Calculated properties

Compound & Symmetry & System & Theory & Remark & Result \\
\hline
Sr$_3$Ga$_2$O$_6$ & I4/mmm & Co$_{i}$ defect & the study of a defect (r2SCAN, against HSE06's band edges, with one trapped carrier's self-interaction removed) & - & E$_f$(defect) at E$_F$ = (E$_V$ + E$_C$)/2 for the most favorable chemical potentials 2.21 eV; ΔE$_f$ of the interstitial (E$_F$ at mid-gap, μ of the pure element) 2.21 eV \\
Ag$_2$CdSnTeSe$_3$ & Cm & - & r2SCAN+rVV10 & - & ρ$_{calc}$ 5.84 g/cm³; ΔE vs. competing phases 42 meV per atom; cohesive energy of the solid 3.05 eV/atom \\
Ho8Cr7O28(NO4) & I222 & - & r2SCAN+U & - & mean atomic volume 12.7 Å³/atom \\
TiNb7 & Im-3m & - & r²SCAN & - & K$_0$ 163 GPa \\
VMo3Sb4O4F36 & P1 & - & r2SCAN+rVV10 & the magnetic order is undecided & net magnetization 0.02 μB/atom \\
Zn2GeS4 & I-42m & - & HSE06 & - & calculated E$_g$ (direct) 3.60 eV; calculated E$_g$^SOC 3.58 eV; ρ$_{calc}$ 3.63 g/cm³; ΔE vs. competing phases 17 meV per atom \\
(0001)-oriented Sc$_2$NbAlB$_8$ surface & P6/mmm & - & r²SCAN & - & surface energy 1.79 J m-2 \\
Co7Ir3 & Amm2 & - & r²SCAN & - & shear modulus μ 111 GPa; Young's modulus (Y) 284 GPa \\
(20$\bar{1}$)-oriented Sc$_3$FeGe$_3$ surface & C2/m & - & r²SCAN & - & surface energy 1.07 J m-2 \\
SrSnO$_3$ & Cmcm & - & r²SCAN & - & E$_{form}$ -2.48 eV/atom \\
(010)-oriented Hg$_2$CdS$_3$ surface & Cc & - & r²SCAN & on (010), next to Cd and S & adsorption energy ΔE$_{ads}$ of H$_2$ dissociated into neighboring fragments, calculated with r2SCAN 0.76 eV \\
(10$\bar{1}$)-oriented NaGeTe$_2$ surface & P$\bar{1}$ & - & r2SCAN+rVV10 & - & surface energy 0.36 J m-2 \\
TiW2O8 & P-3m1 & - & optB86b-vdW & - & net magnetization 0.00 μB/atom \\
(312)-oriented Al$_7$ZrTi$_8$N$_{16}$ surface & P$\bar{1}$ & - & r²SCAN & - & surface energy 1.50 J m-2 \\
SnNb$_2$O$_6$ & C2/c & - & HSE06 & - & calculated E$_g$ (direct) 2.77 eV; ρ$_{calc}$ 5.69 g/cm³; ΔE vs. competing phases -7 meV per atom \\
RbAuS$_3$ & C2/c & - & G0W0 from r2SCAN (with r2SCAN's spin-orbit coupling added) & - & calculated minimum direct band gap (G0W0+SOC) 3.50 eV; calculated offset of the smallest direct gap above the band gap in G0W0 with SOC 0.20 eV \\
Na$_2$BeSiO$_4$ & P2$_1$/c & Vac$_{O}^{0}$ defect, O-rich growth conditions & r²SCAN & - & E$_{form}$ 6.18 eV \\
(010)-oriented Mn$_2$Co$_3$Si surface & Cmmm & - & r²SCAN & - & r2SCAN-calculated oxygen adsorption energy ΔE_O -0.874 eV \\
YAu$_2$Al$_3$ & C2/m & - & r²SCAN & - & ρ$_{calc}$ 8.28 g/cm³; ΔE vs. competing phases 22 meV per atom; cohesive energy of the solid 4.31 eV/atom; DOS(E$_F$) 0.30 per eV per atom \\
(10$\bar{1}$0)-oriented Zr$_3$O$_2$ surface & R$\bar{3}$c & - & r²SCAN & - & surface energy 1.87 J m-2 \\
HfCuGa & P6$_3$mc & - & r²SCAN & - & elongation of the equilibrium crystal shape 1; flatness of the equilibrium crystal habit 1.119; ⟨γ⟩_Wulff 2.02 J m-2; formation energy E$_f$ of 5 nm NPs -0.210 eV/atom; ECS sphericity 0.95 \\
Ca$_3$InO & Pm$\bar{3}$m & - & r²SCAN & - & E$_{form}$ -1.58 eV/atom \\
Ti2Rh5Al & Pbam & (201) surface & r²SCAN & - & surface energy 2.33 J m-2 \\
AuGa15Se40 & P1 & - & r2SCAN+rVV10 & - & K$_0$ 19 GPa \\